Computed values

r²SCAN run on LiRbTe (P4/nmm, #129) (remark: doubtful) finished: mh* (harmonic average over directions) = 0.835 mₑ
HSE run on HfIn2Br2I4 (C2/m, #12) finished: density = 4.904 g/cm^3, mean nearest-neighbour distance = 2.900 Å, lattice parameter a = 13.59 Å, b lattice parameter = 8.163 Å, unit cell dimension c = 8.160 Å, angle between the a and c axes of the conventional cell = 126.4 degrees
LDA run on GaBiS4 (Cmmm) finished: cell volume per atom = 22.5 Å3/atom
r²SCAN run on SnPb6S7 (R-3m, #166) finished: softest optical mode frequency at q = 0 (negative if unstable) = -34.01 1/cm